Computed values

Q: What does r²SCAN+rVV10 give for the band of the antisymmetric C-H stretch of CH3 bonded to C (mixed with the antisymmetric C-H stretch of CH3 bonded to N; 8 modes per cell) at the reacting site after the step Hf(NEtMe)4 → Hf(NEtMe)3* + NEtMe* on clean (100) face of silicon with p(2×2)-ordered buckled dimers (1.2 nm² cell) (remark: the product may have lower forms)?
A: The average length of the stretching bonds is 1.094 Å and the longitudinal interatomic force constant (Cartesian IFC) of the bond is 29.7 eV/Å².